Calculated properties

- monoclinic Ga2O3, indium substitutional on gallium neighboring a magnesium substitutional on gallium, charge -1, on the Ga site with 6 O at 1.94 to 2.07 Å, atom: Mg with 6 O at 1.98 to 2.15 Å, part of the defect: PBEsol ΔSCF on r²SCAN geometries (remark: such values missed their lab check, which had only other elements; the frozen core may make Mg's shifts 10 to 20% too large) Mg 2p core-level binding energy shift relative to substitutional Mg on the Ga site in charge state -1 0.01 eV
- GaP, magnesium substitutional on gallium neighboring an oxygen substitutional on phosphorus, charge -2, atom: Mg with 1 O at 1.98 Å, 3 P at 2.58 to 2.63 Å and 1 Ga at 2.88 Å, part of the defect: PBEsol ΔSCF on r²SCAN geometries (remark: such values missed their lab check, which had only other elements; one k-point can split like atoms by about 0.3 eV; the frozen core may make Mg's shifts 10 to 20% too large) Mg 2p core-level binding energy shift relative to substitutional Mg on the Ga site in charge state -1 0.23 eV
- bixbyite In2O3, hafnium substitutional on indium neighboring a magnesium substitutional on indium, charge 0, on the In site with 6 O at 2.13 to 2.23 Å and the In site with 6 O at 2.18 Å, atom: Mg with 6 O at 2.11 to 2.25 Å, part of the defect: r²SCAN ΔSCF (remark: such values missed their lab check, which had only other elements; the frozen core may make Mg's shifts 10 to 20% too large) Mg 2p core-level binding energy shift relative to substitutional Mg on the In site in charge state -1 0.53 eV, initial-state Mg 2p binding-energy shift with respect to the Mg_In defect with charge -1 0.51 eV, final-state contribution to the Mg 2p core-level shift relative to Mg on the In site in charge state -1 0.02 eV